Compound & Case & Method & Remark & Log10 of the rate constant of crossing the barrier in s⁻¹ (from the adsorbed state, 100 °C) & Log10 of the rate constant of crossing the barrier in s⁻¹ (from the adsorbed state, 200 °C) \\
\hline
pristine GaN(10-10) surface & reaction HfCl4 → HfCl3* + Cl* (dissociative adsorption), slab model with a 0.99 nm² lateral cell & transition-state theory on RPBE//r2SCAN+rVV10 & r2SCAN+rVV10 missed its lab check on barriers & 11.8 & 12.1 \\